Computed values

When tin copper oxide (SnCuO₂) (P4mm) is calculated with PBE+D3(BJ), the a-axis lattice constant is 3.861 angstrom and the lattice constant c is 4.042 angstrom.

In experiments on AlN (wurtzite, P63mc), the electron affinity is 1.9 eV (298 K). We ran r2SCAN+D3(BJ) on the (101̄0) face of 2H-AlN (8.1 Å thick) and found that its CBM depth below vacuum is 2.73 eV.

We ran DFT-LDA on BiSbTe₃ (R3m) and found that its computed E_gap (HOMO-LUMO) is 0.087 eV.

We ran PBE+D3(BJ) on a 2D sheet of Mg₂SiSe₆S (R3) (3-layer slab) and found that its cleavage energy is 0.37 J/m2.

We ran r²SCAN on tantalum carbide (TaC) (P6₃mc) and found that its a-axis lattice constant is 3.412 angstrom and its lattice constant c is 11.07 angstrom.

We ran MEAM (force field) on the (001) face of Co₅Ni intermetallic (P2/m) (6.0 Å thick) and found that its γ_surf is 1.78 J/m2.

In experiments on InN (P63mc), the electron affinity is 5.8 eV. We ran r²SCAN on the (101̄0) face of wurtzite InN (P6₃mc) (12.3 Å thick) and found that its CBM depth below vacuum is 4.90 eV.

When Zn₂SnSiO₆ (R3) is calculated with GGA-PBEsol, the electron effective mass m* is 0.24 m0.